Calculated properties

| formula | symmetry | system | theory | result | expt. |
|---|---|---|---|---|---|
| MgCdS2 | P-4m2, no. 115 | biaxial ε∥ = +3%, (001) plane | DFT-PBEsol | lattice constant a 4.195 angstrom; unit cell dimension c 5.419 angstrom; mass density 3.497 g cm⁻³; average nearest-neighbor distance 2.478 angstrom; distance from sulfur to the closest atom in its first coordination shell 2.459 angstrom; distance from S to its farthest first-shell neighbor 2.537 angstrom | - |
| cubic GaSb | - | - | DFT-PBEsol | lattice constant a 6.108 angstrom; mass density 5.581 g cm⁻³; average nearest-neighbor distance 2.645 angstrom; distance from antimony to the closest atom in its first coordination shell 2.645 angstrom; distance from Sb to its farthest first-shell neighbor 2.645 angstrom | a = 6.1 Å (300 K), density 5.65 g/cm³ (sphalerite, X-ray density) |